{"compound": "MgLaCuGa", "space_group": "F-43m", "system": "Ag substituting for Mg, 1 in 8", "method": "PBEsol", "electronic DOS in a window of about ±0.4 eV centered on the Fermi energy [states/eV per atom]": 0.427}
{"compound": "CaZnAsH", "space_group": "R-3m", "system": "neutral As-on-Zn antisite, 56-atom cell, from the pure elements", "method": "r²SCAN", "formation energy E_f [eV]": 2.33}
{"compound": "CuRh3", "space_group": "P-6m2, No. 187", "system": "neutral V_Rh (next to 3 Cu and 9 Rh), 36-atom cell, Cu-rich", "method": "HSE06", "remark": "doubtful: it includes the strain energy of another functional's geometry", "formation energy E_f [eV]": 1.86}
{"compound": "CdCu4Yb", "space_group": "F-43m, No. 216", "system": "neutral V_Cd, 24-atom cell", "method": "r²SCAN", "mean outward NN displacement Δr around the defect [angstrom]": 0.004, "displacement d_max of the most displaced host atom [angstrom]": 0.136}
{"compound": "ZrCaP2(11-20) surface", "space_group": "R3m, No. 160", "system": "5.7 Å film", "method": "PBEsol", "E_vac − E_CBM [eV]": 3.92}
{"compound": "ZnSnSbBi", "system": "(11-20) slab, about 9 Å thick (on the ordered crystal's own axes), with As for the outermost Bi", "method": "PBEsol", "E_vac − E_CBM [eV]": 4.46}
{"compound": "AlMo2Ti(1 1 0) surface", "space_group": "F-43m, No. 216", "system": "8.8 Å film", "method": "r2SCAN+rVV10", "work function [eV]": 4.56}
{"compound": "AuScBa", "space_group": "P4/nmm, No. 129", "system": "Hf_Sc, 1 in 8", "method": "r²SCAN", "substitution energy E_sub [eV]": 0.63}
{"compound": "Zr4AuGaN2", "space_group": "P-6m2", "system": "neutral Ga-on-Zr antisite (site 1 of 2), 32-atom cell, from the pure elements", "method": "HSE06", "remark": "doubtful: it includes the strain energy of another functional's geometry", "formation energy E_f [eV]": 3.33}
{"compound": "ZnY6Te3S2", "space_group": "C2/m, No. 12", "system": "P_S, 1 in 6", "method": "LDA", "remark": "doubtful: it includes the strain energy of another functional's geometry", "substitution energy E_sub [eV]": 0.92}
{"compound": "SnCdAg2S2Se2", "space_group": "Fmm2, No. 42", "method": "PBEsol", "Hill-averaged shear modulus GH [GPa]": 14.51, "E_Hill [GPa]": 40.15, "Poisson's ratio νH in the Hill approximation": 0.383}
{"compound": "Co3Sc2Si(10-10) surface", "space_group": "P63/mmc, No. 194", "system": "4.3 Å film", "method": "HSE06", "net magnetic moment μ [μ_B/atom]": 0.80}
{"compound": "GaZnIr2", "space_group": "P4/mmm, No. 123", "method": "r²SCAN", "electronic DOS in a window of about ±0.4 eV centered on the Fermi energy [states/eV per atom]": 0.258}
{"compound": "PbMgF6", "space_group": "R-3, No. 148", "system": "In_Pb, 1 in 4", "method": "TM", "remark": "doubtful: it includes the strain energy of another functional's geometry", "substitution energy E_sub [eV]": 0.59}
{"compound": "dicopper tin trisulfide (Cu2SnS3)", "system": "(010) slab, about 11 Å thick (on the ordered crystal's own axes)", "method": "HSE06", "ionization energy [eV]": 5.35}
{"compound": "FeY2C2(0 0 1) surface", "space_group": "C2/m, No. 12", "system": "16.9 Å film", "method": "HSE12s", "net magnetic moment μ [μ_B/atom]": 0.36}